Simulation summary

crystal & space group & functional & remark & maximum zone-center phonon frequency (no LO-TO splitting) [cm^-1] \\
\hline
AuPdPtZr & Pmmm & PBEsol & without LO-TO splitting & 179 \\